Formula & Symmetry & Case & Functional & Remark & Electron band mass [m₀] \\
\hline
MgBeSi2As4 & No. 82 & -1% biaxial strain parallel to (001) & PBEsol & doubtful & 0.40 \\
C8H12N4 & No. 2 & - & rVV10 & - & 3.47 \\
RaAgSF & No. 129 & +1.5% uniaxial deformation along [001] & TASK & - & 0.42 \\
BaLa2O4 & No. 63 & +1.5% uniaxial deformation along [100] & vdW-DF2 & - & 0.81 \\
Ca2PH & No. 129 & - & r2SCAN & - & 0.62 \\
RbMg4PAs2 & P4/mmm & - & OFR2 & doubtful & 0.38 \\
Sn2SeTe & Cm & - & r2SCAN+rVV10 & - & 0.18 \\
C22H12S4 & No. 2 & at 4 GPa & r2SCAN+rVV10 & - & 2.31 \\